First-principles data

Task: estimate the DD-PBE0 result for an O vacancy in amorphous InGaZnO4 (Fermi level at the conduction band minimum, against ½O2) (remark: a learned potential made the glass; not checked against measurements).
Answer: σ_Ef at the most stable site, over samples, q = +2 0.19 eV and σ_Ef at the most stable site, over samples, q = 0 0.24 eV

Q: What does HSE06 (relaxed in HSE06) give for interstitial H in amorphous Ga-Zn oxide (Ga:Zn = 1:5) (Fermi level at the conduction band minimum, against ½H2) (remark: a learned potential made the glass; not checked against measurements)?
A: The σ_Ef at the most stable site, over samples, q = +1 is 0.14 eV and the standard deviation σ over samples of the formation energy E_f(q = -1) at each sample's most stable site, with q = -1 limited to hydride geometries is 0.30 eV.

Q: What does DD-PBE0 give for V_O defect in amorphous In-Zn oxide, In/Zn = 1/2 (E_F = E_CBM, μ = ½E(O2)) (remark: a learned potential made the glass; not checked against measurements)?
A: The σ_Ef at the most stable site, over samples, q = +2 is 0.28 eV and the σ_Ef at the most stable site, over samples, q = 0 is 0.25 eV.

Task: estimate the HSE06 (relaxed in HSE06) result for interstitial H in amorphous In-Ga-Zn oxide (In:Ga:Zn = 3:1:1) (Fermi level at the conduction band minimum, against ½H2) (remark: a learned potential made the glass; not checked against measurements).
Answer: σ_Ef at the most stable site, over samples, q = +1 0.13 eV and standard deviation σ over samples of the formation energy E_f(q = -1) at each sample's most stable site, with q = -1 limited to hydride geometries 0.13 eV

Task: estimate the HISS result for interstitial H in amorphous In2O3 (Fermi level at the conduction band minimum, against ½H2) (remark: a learned potential made the glass; not checked against measurements).
Answer: σ_Ef at the most stable site, over samples, q = +1 0.16 eV and standard deviation σ over samples of the formation energy E_f(q = -1) at each sample's most stable site, with q = -1 limited to hydride geometries 0.33 eV

Q: What does DD-PBE0 give for interstitial H in amorphous In-Ga-Zn oxide (In:Ga:Zn = 10:1:1) (Fermi level at the conduction band minimum, against ½H2) (remark: a learned potential made the glass; not checked against measurements)?
A: The σ_Ef at the most stable site, over samples, q = +1 is 0.11 eV and the standard deviation σ over samples of the formation energy E_f(q = -1) at each sample's most stable site, with q = -1 limited to hydride geometries is 0.18 eV.

Task: estimate the HISS result for interstitial H in non-crystalline Ga-Zn oxide of metal ratio Ga:Zn = 1:2 (E_F = E_CBM, μ = ½E(H2)) (remark: a learned potential made the glass; not checked against measurements).
Answer: σ_Ef at the most stable site, over samples, q = +1 0.28 eV and standard deviation σ over samples of the formation energy E_f(q = -1) at each sample's most stable site, with q = -1 limited to hydride geometries 0.22 eV

Q: What does HISS give for interstitial H in amorphous In-Ga oxide (In:Ga = 1:5) (Fermi level at the conduction band minimum, against ½H2) (remark: a learned potential made the glass; not checked against measurements)?
A: The σ_Ef at the most stable site, over samples, q = +1 is 0.22 eV and the standard deviation σ over samples of the formation energy E_f(q = -1) at each sample's most stable site, with q = -1 limited to hydride geometries is 0.22 eV.

Q: What does HISS give for missing oxygen atom in amorphous In-Ga-Zn oxide with In, Ga and Zn in the atomic ratio 5:1:3 (E_F = E_CBM, μ = ½E(O2)) (remark: a learned potential made the glass; not checked against measurements)?
A: The σ_Ef at the most stable site, over samples, q = +2 is 0.19 eV and the σ_Ef at the most stable site, over samples, q = 0 is 0.22 eV.

Q: What does HSE06 (relaxed in HSE06) give for interstitial H in non-crystalline In-Zn oxide of metal ratio In:Zn = 2:1 (E_F = E_CBM, μ = ½E(H2)) (remark: a learned potential made the glass; not checked against measurements)?
A: The σ_Ef at the most stable site, over samples, q = +1 is 0.20 eV and the standard deviation σ over samples of the formation energy E_f(q = -1) at each sample's most stable site, with q = -1 limited to hydride geometries is 0.21 eV.

Q: What does DFT-HSE06 give for an O vacancy in amorphous Ga-Zn oxide (Ga:Zn = 5:1) (Fermi level at the conduction band minimum, against ½O2) (remark: a learned potential made the glass; not checked against measurements)?
A: The σ_Ef at the most stable site, over samples, q = +2 is 0.25 eV and the σ_Ef at the most stable site, over samples, q = 0 is 0.18 eV.

Q: What does DFT-HSE06 give for V_O defect in amorphous In-Zn oxide, In/Zn = 1/1 (E_F = E_CBM, μ = ½E(O2)) (remark: a learned potential made the glass; not checked against measurements)?
A: The σ_Ef at the most stable site, over samples, q = +2 is 0.24 eV and the σ_Ef at the most stable site, over samples, q = 0 is 0.20 eV.